B4 Cr1 Mg1 Mn2 (space group #47) | DFT (PBEsol) | density of states within about 0.2 eV of the Fermi level: 0.447 states/eV per atom | shear modulus (Hill average): 152.1 GPa | Young's modulus (Hill average): 362.9 GPa | Poisson's ratio (Hill average): 0.194 | longitudinal speed of sound in a polycrystal: 8.638 km/s | transverse speed of sound in a polycrystal: 5.325 km/s
Fe1 Si2 Ti2 (space group #12), -3% biaxial strain in the (001) plane | DFT (PBEsol) | density of states within about 0.2 eV of the Fermi level: 0.517 states/eV per atom | energy relative to the unstrained cell: 31.89 meV/atom | mean in-plane stress, positive in tension: -12.41 GPa
MoReS4, sheet, +4.5% biaxial strain in its plane | DFT (PBEsol) | density of states within about 0.2 eV of the Fermi level: 0.470 states/eV per atom | energy relative to the unstrained cell: 29.03 meV/atom | mean in-plane stress, positive in tension: 3.207 N/m
Ga2 Ir3 Sr1 (space group #191) | WC (remark: doubtful) | density of states within about 0.2 eV of the Fermi level: 0.525 states/eV per atom
Co1 Ta1 Ti1 (space group #69), +3% biaxial strain in the (010) plane | r2SCAN meta-GGA | density of states within about 0.2 eV of the Fermi level: 1.105 states/eV per atom | energy relative to the unstrained cell: 18.46 meV/atom | mean in-plane stress, positive in tension: 6.413 GPa
UCoP2 (space group P4/nmm) | r2SCAN meta-GGA | density of states within about 0.2 eV of the Fermi level: 0.731 states/eV per atom | spin polarisation near the Fermi level: 68.20 % | largest spin moment on one atom: 2.033 μB
Ca6 In2 O1 (space group #225), +2% biaxial strain in the (110) plane, other dimensions held | DFT-LDA | density of states within about 0.2 eV of the Fermi level: 1.080 states/eV per atom
Ga1 Mn1 Ni1 Pt1 (space group #216) | DFT-LDA | density of states within about 0.2 eV of the Fermi level: 0.631 states/eV per atom | mean Fermi velocity: 4.552 10⁵ m/s | spin polarisation near the Fermi level: -27.91 % | largest spin moment on one atom: 3.307 μB
Fe1 In1 Y1 (space group #12) | r2SCAN+rVV10 | density of states within about 0.2 eV of the Fermi level: 0.668 states/eV per atom | spin polarisation near the Fermi level: -20.86 % | largest spin moment on one atom: 2.442 μB
Cr1 Mn1 V4 (space group #123), +2.4% biaxial strain in the (100) plane | HSE06 hybrid DFT | density of states within about 0.2 eV of the Fermi level: 0.540 states/eV per atom
Pb1 Pt2 Si2 (space group #194) | BEEF-vdW | density of states within about 0.2 eV of the Fermi level: 0.406 states/eV per atom
Co1 Ta2 (space group #140), +1.5% uniaxial strain along [110] | mTASK (remark: doubtful: the average over energy may be far from the value at the Fermi level itself, and can even change the other way) | density of states within about 0.2 eV of the Fermi level: 0.784 states/eV per atom